We ran PBEsol on Ag4SnSb [No. 12] and found that its mean distance from the Ag site to its 8 nearest neighbours is 2.930 Å.